DFT results

Task: estimate the r²SCAN result for Sc_Mg–B_Mg in magnesium oxide (MgO) (defect charge of 0) (remark: such values missed their lab check, which had only other elements).
Answer: initial-state Mg 2p core-level binding energy shift relative to the pristine crystal for an atom 3.7 Å from the defect center (higher value of 2 inequivalent site types at that distance) 0.02 eV